DFT results

compound  space group  system  theory  result
CrIr2Rh  I4/mmm, No. 139  (100) facet, 5.7-Å-thick slab  r²SCAN  density of states within about 0.2 eV of the Fermi level 1.082 states/eV per atom; spin polarisation near the Fermi level 19.69 %; largest spin moment on one atom 3.303 μB
La2Zr3Zn2  R3m, No. 160  (11-20) facet, 5.1-Å-thick slab  r²SCAN  density of states within about 0.2 eV of the Fermi level 1.123 states/eV per atom
CaYPt4Sn2  P-6m2, No. 187  -  rev-vdW-DF2  density of states within about 0.2 eV of the Fermi level 0.516 states/eV per atom
FeCuAl  P4/nmm, No. 129  -  r2SCAN+SOC  density of states within about 0.2 eV of the Fermi level 0.392 states/eV per atom; largest spin moment on one atom 2.483 μB; largest orbital moment on one atom, in size 0.046 μB